Computed values

MgZnGeSiAs4 in I-4 was studied in MACE-MPA-0 (machine-learned potential), where its volume equals 23.9 Å³/atom.